With DD-PBE0, we obtain for Cl on O's site in amorphous InGaZnO4 of low density (4.75 g/cm³) (at an O site originally bonded to Zn at 2.06 Å, In at 2.07 Å, In at 2.09 Å) (remark: a learned potential made the glass; not checked against measurements; one site in one model; includes a lasting rearrangement of the glass) a reaction energy of filling the O vacancy (negative if favourable) (from ½Cl2, charge 0 when empty and +1 when filled, Fermi level at the conduction band minimum) of -0.79 eV. With HISS, we obtain for the F dopant at the O site of amorphous Ga-Zn-O with cation ratio Ga:Zn = 1:1 (O site originally coordinated by three Ga atoms at 1.85, 1.86 and 1.87 Å) (remark: a learned potential made the glass; not checked against measurements; one site in one model) a reaction energy of filling the O vacancy (negative if favourable) (from ½F2, charge 0 when empty and +1 when filled, Fermi level at the conduction band minimum) of -3.59 eV and a reaction energy of filling the O vacancy (negative if favourable) (from ½F2, charge +2 when empty and +1 when filled, Fermi level at the conduction band minimum) of -6.29 eV.